Simulation summary

Within PBEsol, TlGaBi<sub>2</sub> (#123) (with the lattice vectors of TlInBi<sub>2</sub>) is found to have a B<sub>0</sub> of 33 GPa.

BAlAsSb (#160) was studied in SevenNet-l3i5 (machine-learned potential), where its B<sub>0</sub> equals 67 GPa.

ordered Cd<sub>0.25</sub>Hg<sub>0.25</sub>Zn<sub>0.5</sub>S (#156) was studied in PET-OMat-S (machine-learned potential), where its B<sub>0</sub> equals 58 GPa.

Within SevenNet-l3i5 (machine-learned potential), NbSbO5 (Cc) is found to have a B<sub>0</sub> of 114 GPa.